Formula & Space group & Case & Method & Result \\
\hline
CaCu2SiS4 & I-42m, #121 & - & PBEsol & lowest optical-branch frequency at the BZ center (negative for an imaginary mode) 57.31 1/cm; average ε∞ 7.069; isotropically averaged refractive index n(λ → ∞) 2.659 \\
SrRuGa3 & I4mm, #107 & - & PBEsol & bulk modulus K 69 GPa \\
SrY2F8 & C2/m & - & PBEsol & theoretical lowest direct bandgap 7.208 eV \\
Be3ZnSe4 & P-43m & at 2.5 GPa & PET-OMat-S (machine-learned potential) & lowest optical-branch frequency at the BZ center (negative for an imaginary mode) 97.25 1/cm \\